Simulation summary

| Formula | Symmetry | Case | Method | Remark | Result |
|---|---|---|---|---|---|
| monoclinic HfO2 | P21/c | C on O's site next to a vacancy of O, on the O site with 4 Hf neighbours at a mean 2.20 Å and the O site with 3 Hf neighbours at a mean 2.08 Å, net spin 1 μB at charge +1 and 0 μB at charge 0 | HSE06 hybrid DFT | one charge is never the lowest (negative U) | transition level above valence band (+1/0) 2.31 eV; transition level below conduction band (+1/0) 3.41 eV |
| cubic ruthenium (Ru) | Fm-3m | under uniaxial compression along [110], all other stress components relaxed | r2SCAN meta-GGA | not checked against measurements; approximate; only a few wavevectors were tested | true stress at the first instability (by a soft phonon) 52.5 GPa; engineering compressive strain at the first instability 7.5 % |
| interstitial Ni in a-Si:H with 10 at.% H | - | charge q = 0, average of all cells | PBEsol on r²SCAN geometries | not checked against measurements; a learned potential made the glass; a saddle is unconfirmed | barrier to migrate 10 Å from its lowest site 1.06 eV |
| cleavage of the Si–O bond by HF in water for the Si(OH)F2-OSiH3 cluster model of SiO2 | - | associative pathway, 6 additional explicit waters, etchant concentration 1 mol/L | ωB97M-V/SMD//B3LYP-D4 | this method missed its lab check | electronic energy of the product complex relative to the separated reactants -53.0 kJ/mol |